| Compound | Space group | Case | Functional | Remark | Result |
|---|---|---|---|---|---|
| alpha-quartz SiO2 | P3221 | F on O's site next to P on Si's site, charge 0 | r2SCAN | such values missed their lab check | initial-state O 1s binding-energy shift from the perfect crystal (one atom 1.5 Å from the defect's centre) 0.19 eV; initial-state O 1s binding-energy shift from the perfect crystal (one atom 1.7 Å from the defect's centre, the lower in value of 2 sorts there) 0.10 eV; initial-state O 1s binding-energy shift from the perfect crystal (one atom 1.7 Å from the defect's centre, the higher in value of 2 sorts there) 0.19 eV; initial-state Si 2p binding-energy shift from the perfect crystal (one atom 2.9 Å from the defect's centre) 0.10 eV; initial-state Si 2p binding-energy shift from the perfect crystal (one atom 3.1 Å from the defect's centre) 0.02 eV; initial-state Si 2p binding-energy shift from the perfect crystal (one atom 3.2 Å from the defect's centre) 0.03 eV |
| m-ZrO2 | - | barium substitutional on zirconium, charge -2 | r2SCAN | such values missed their lab check; HSE06 may give another structure | initial-state O 1s binding-energy shift from the perfect crystal (one atom 2.4 Å from the defect's centre, the 3rd highest in value of 3 sorts there) -0.89 eV; initial-state O 1s binding-energy shift from the perfect crystal (one atom 2.4 Å from the defect's centre, the 2nd highest in value of 3 sorts there) -0.77 eV; initial-state O 1s binding-energy shift from the perfect crystal (one atom 2.4 Å from the defect's centre, the highest in value of 3 sorts there) -0.69 eV; initial-state O 1s binding-energy shift from the perfect crystal (one atom 2.5 Å from the defect's centre) -0.60 eV; initial-state O 1s binding-energy shift from the perfect crystal (mean over 2 atoms 2.6 Å from the defect's centre, the lower in value of 2 sorts there) -0.77 eV; initial-state O 1s binding-energy shift from the perfect crystal (one atom 2.6 Å from the defect's centre, the higher in value of 2 sorts there) -0.71 eV |